DFT results

formula; symmetry; system; functional; remark; result
Hf2TiC2; C2/m, monoclinic; (100)-oriented surface, 9.5 Å film; vdW-DF3-opt1; -; DOS near EF (about ±0.2 eV) 0.644 states/eV per atom
Ga3AlNP3; P3m1, trigonal; Zn substitutional on Ga (Zn_Ga) (next to 1 N), 1 in 12; hybrid DFT (HSE06); -; calculated highest occupied to lowest unoccupied eigenvalue gap 0.000 eV
Y3Lu3Ru4Ni2; I4/mmm, tetragonal; -; DFT-PBEsol; -; volume 18.2 Å3/atom
Sc3Mn2PdGe3; Amm2, orthorhombic; -; DFT (r2SCAN); not the ground state; "DOS near EF (about ±0.2 eV) 0.447 states/eV per atom; spin polarization near the Fermi level 1.77 %; largest single-site spin moment (m_max) 3.801 μB"
Hf2N2O; P21/m, monoclinic; As substitutional on N (As_N) (4-fold site), 1 in 16; DFT (r2SCAN); -; "length of lattice vector a 4.226 angstrom; b-axis length 3.483 angstrom; c-axis length 8.829 angstrom; relative change in volume per atom 3.010 %"
YbNi2Si2; I4/mmm, tetragonal; (100)-oriented surface, 3.9 Å film; r2SCAN+SOC; doubtful; DOS near EF (about ±0.2 eV) 2.271 states/eV per atom
Ag5PdAl9; R3, rhombohedral; -; PET-MAD-S 1.6 (machine-learned potential); -; incompressibility 94 GPa
Y6P5As; C2/m, monoclinic; (010)-oriented surface, 6.0 Å film; DFT (r2SCAN); -; surface energy σ 1.74 J/m²